Simulation summary

Task: estimate the r²SCAN result for an O atom (of a hydroxyl; neighbours Zn at 1.94 Å (which has 4 O), Zn at 2.12 Å (4 O), In at 2.32 Å (5 O); H at 0.995 Å; 0.99 Å from the defect) at interstitial H (charge -1; as a hydroxyl; nearest metals Zn at 2.3 Å, Zn at 2.4 Å, Ga at 3.0 Å, In at 3.0 Å and Zn at 3.0 Å) in amorphous InGaZnO4 with a low mass density of 5.53 g cm⁻³ (remark: not checked against measurements; a learned potential made the glass; metals trap two of the electrons, and in HSE06 such forms are almost never as stable as charge +1; includes a lasting rearrangement of the glass; without the cell's charged background, about 0.2 eV higher per unit of positive charge; with the core hole its sign may differ).
Answer: initial-state O 1s core-level binding energy shift relative to the O average in the defect-free film 0.26 eV and defect-induced initial-state shift in the O 1s binding energy of the same atom 0.97 eV